Calculated properties

cesium thallium tantalum selenide Cs2TlTaSe4 (space group I-42m, #121) / r2SCAN+rVV10 / bulk modulus B0: 18 GPa
rubidium tantalum bromide Rb2TaBr6 (space group Fm-3m, #225) / r2SCAN+rVV10 / net spin moment: 0.11 μB per atom
Mn3Ge2O8 (space group C2, #5) / r2SCAN+U / calculated density: 5.24 g cm⁻³ / energy relative to competing phases: 22 meV atom⁻¹
γ-TiH (space group P42/mmc) / DFT (PBE) / bulk modulus B0: 128 GPa